compound  system  functional  remark  initial-state contribution to the Ga 1s binding energy shift from the average over Ga atoms in the defect-free film [eV]  ΔEB(Ga 1s, initial state) with respect to the same site in the defect-free cell [eV]
a-InGaZnO (In:Ga:Zn = 1:4:1)  Ga atom (bonded to 5 O; to 4 O without the defect; 2.88 Å from the defect) at interstitial H (charge -1; as H on metal; nearest metals Ga at 1.6 Å, Ga at 2.9 Å, Ga at 3.1 Å, In at 3.2 Å and In at 3.2 Å)  r²SCAN  not checked against measurements; a learned potential made the glass; usually not the lowest form at this charge; includes a lasting rearrangement of the glass; without the cell's charged background, about 0.2 eV higher per unit of positive charge; with the core hole its sign may differ  0.25  0.04
InGaZnO4 (amorphous)  Ga atom (bonded to 4 O; 2.84 Å from the defect) at interstitial H (charge +1; as a hydroxyl; nearest metals Ga at 2.5 Å, In at 2.6 Å, In at 2.8 Å, Zn at 2.8 Å and Ga at 2.8 Å)  r²SCAN  not checked against measurements; a learned potential made the glass; without the cell's charged background, about 0.2 eV higher per unit of positive charge; with the core hole its sign may differ  0.28  0.12
a-InGaO (In:Ga = 3:1)  Ga atom (bonded to 4 O; 3.53 Å from the defect) at interstitial H (charge -1; as H on metal; nearest metals In at 1.8 Å, In at 2.0 Å, Ga at 3.3 Å, Ga at 3.4 Å and Ga at 3.5 Å)  r²SCAN  not checked against measurements; a learned potential made the glass; usually not the lowest form at this charge; includes a lasting rearrangement of the glass; without the cell's charged background, about 0.2 eV higher per unit of positive charge; with the core hole its sign may differ  -0.29  -0.02
a-InGaO (In:Ga = 1:1)  Ga atom (bonded to 4 O; 3.76 Å from the defect) at an O vacancy holding one H (charge +1; as H on metal; the missing O was bonded to 2 In and 2 Ga; nearest metals In at 2.2 Å, Ga at 2.4 Å, Ga at 2.4 Å, In at 2.8 Å and Ga at 3.4 Å)  r²SCAN  not checked against measurements; a learned potential made the glass; without the cell's charged background, about 0.2 eV higher per unit of positive charge; with the core hole its sign may differ  -0.19  -0.13